Simulation summary

SrCuGe (space group P63/mmc) by M06-SX → calculated electronic band gap 0.0 eV
WVPd4 (space group P4/mmm) by HSE06 → calculated electronic band gap 0.0 eV